Simulation summary

With ωB97X-D3(BJ), we obtain for gaseous Ru(CO)2(tBu-dad)⁻ (doublet, anion of: dicarbonyl(1,4-di-tert-butyl-1,4-diazabutadiene)ruthenium) a zero-point vibrational energy (ZPVE) of 8.364 eV.
Calculations on gaseous Ta(CH2SiMe3)Cl4 (name: tetrachloro(trimethylsilylmethyl)tantalum) with ωB97X-D3(BJ) yield a zero-point vibrational energy (ZPVE) of 3.930 eV.
Calculations on gaseous SiMe3(hfac)⁺ (doublet, in loosely held pieces, cation of: (hexafluoroacetylacetonato)trimethylsilane) with ωB97X-D3(BJ) yield a zero-point vibrational energy (ZPVE) of 4.808 eV.
Calculations on gaseous CuF(hfac)⁺ (triplet, cation of: fluoro(hexafluoroacetylacetonato)copper) with ωB97X-D3(BJ) (remark: a ground state's spin is unsure) yield a zero-point vibrational energy (ZPVE) of 1.871 eV.
Calculations on gaseous MnCp(CO)(SMe2) (name: carbonyl(cyclopentadienyl)(dimethyl sulfide)manganese) with ωB97X-D3(BJ) yield a zero-point vibrational energy (ZPVE) of 4.670 eV.
With ωB97X-D3(BJ), we obtain for gaseous ScPhCl2⁺ (doublet, rearranged, cation of: dichloro(phenyl)scandium) a zero-point vibrational energy (ZPVE) of 2.530 eV.
With ωB97X-D3(BJ), we obtain for gaseous MnCp(CO)(CNMe)⁺ (sextet, cation of: carbonyl(cyclopentadienyl)(methyl isocyanide)manganese) (remark: a ground state's spin is unsure) a zero-point vibrational energy (ZPVE) of 3.775 eV.
With ωB97X-D3(BJ), we obtain for gaseous W(PF3)4⁻ (doublet, anion of: tetrakis(trifluorophosphine)tungsten) a zero-point vibrational energy (ZPVE) of 1.140 eV.
Calculations on gaseous Mo(vtms)(CO)5⁺ (doublet, cation of: pentacarbonyl(vinyltrimethylsilane)molybdenum) with ωB97X-D3(BJ) yield a zero-point vibrational energy (ZPVE) of 5.392 eV.
With ωB97X-D3(BJ), we obtain for gaseous BMe2(dmae) (name: (2-dimethylaminoethoxy)dimethylborane) a zero-point vibrational energy (ZPVE) of 6.178 eV.
Calculations on gaseous Co(CO)(NO)(py)⁻ (doublet, anion of: carbonyl(nitrosyl)(pyridine)cobalt) with ωB97X-D3(BJ) yield a zero-point vibrational energy (ZPVE) of 2.791 eV.
With ωB97X-D3(BJ), we obtain for gaseous Mo(CO)5(SMe2)⁺ (doublet, cation of: pentacarbonyl(dimethyl sulfide)molybdenum) a zero-point vibrational energy (ZPVE) of 3.248 eV.